Calculated properties

Q: What does MACE-MPA-0 (machine-learned potential) give for La₄Pt₃O₈ (I4/mmm)?
A: The shear modulus (VRH average) is 23.06 GPa, the Young's modulus (Voigt–Reuss–Hill average) is 65.09 GPa, the C11 is 253.8 GPa, the C12 is 146.5 GPa, the C13 is 64.03 GPa and the C33 is 139.2 GPa.

Task: estimate the PET-OMat-S (machine-learned potential) result for MgAg₂SiSe₄ (I4̄) (remark: without LO-TO splitting).
Answer: top zone-centre optical mode 380 cm-1

Task: estimate the HSE06 result for Sr₅LaMg₂Ag₄ (I4/mmm).
Answer: calculated band gap 0.00 eV

Q: What does r²SCAN+D3(BJ)-ATM give for V₄SiC₂P (P6̄m2)?
A: The average DOS within approximately ±0.2 eV of the Fermi level is 0.522 states/eV per atom.

Q: What does HSE06 give for KNaSbH (P3m1)?
A: The ΔEf is -0.32 eV/atom.

Q: What does SevenNet-l3i5 (machine-learned potential) give for Cd₃Mg₂STe₄ (R3m) (remark: without LO-TO splitting)?
A: The top zone-centre optical mode is 322 cm-1.

Task: estimate the r2SCAN result for BaCu₂Sn₂ (C2/m).
Answer: mean atomic volume 24.3 A^3/atom

Q: What does PBEsol give for Al5PSb4 (R3m) (at 3 GPa) (remark: without LO-TO splitting)?
A: The top zone-centre optical mode is 434 cm-1.